Task: estimate the PBEsol on HSE06 geometries result for a lanthanum atom occupying a hafnium lattice site complexed with a lutetium atom occupying a hafnium lattice site (LaHf–LuHf) in monoclinic HfO₂ in No. 14 (charge -1, spin 1/2, about C1 symmetry, nucleus: Hf with 7 O at 2.03 to 2.30 Å, 3.97 Å from the atom with the most spin) (remark: this charge is never the stable one; the isotropic part lacks core polarization).
Answer: A_iso(¹⁷⁷Hf) 3.27 MHz and axial part (A∥ − A_iso)/2 of the ¹⁷⁷Hf hyperfine tensor 3.37 MHz